OFR2 run on Ru2B3 in P6_3/mmc, under +2.25% shear between [11-20] and [0001] finished: density of electronic states g(E) within roughly 0.2 eV on either side of the Fermi level = 0.203 states/eV per atom
N12 run on A7 P in R-3m, ε = +1% along [1-100], all other strain components zero finished: density of electronic states g(E) within roughly 0.2 eV on either side of the Fermi level = 0.137 states/eV per atom
r²SCAN run on Ru7Al3 in C2/m, at 2 GPa finished: density of electronic states g(E) within roughly 0.2 eV on either side of the Fermi level = 0.708 states/eV per atom
MS2 run on K2TaBr6 in Fm-3m, +1.5% biaxial strain in the (001) plane finished: density of electronic states g(E) within roughly 0.2 eV on either side of the Fermi level = 1.016 states/eV per atom
HSEsol+SOC run on NiAs-type AlAs in P6_3/mmc, ε = +2% along [0001], all other strain components zero finished: density of electronic states g(E) within roughly 0.2 eV on either side of the Fermi level = 0.167 states/eV per atom, mean magnitude of the group velocity on the Fermi surface = 6.626 10⁵ m/s, strain-induced change in total energy = 3.638 meV/atom, applied uniaxial stress (σ > 0 for tension) = 3.408 GPa
mBEEF run on HfZr3CN2 in Imm2 finished: density of electronic states g(E) within roughly 0.2 eV on either side of the Fermi level = 0.585 states/eV per atom
rSCAN run on SrMgAl4 in P6/mmm finished: density of electronic states g(E) within roughly 0.2 eV on either side of the Fermi level = 0.471 states/eV per atom
PBEsol+SOC run on RuPt3 in Pm-3m finished: density of electronic states g(E) within roughly 0.2 eV on either side of the Fermi level = 1.538 states/eV per atom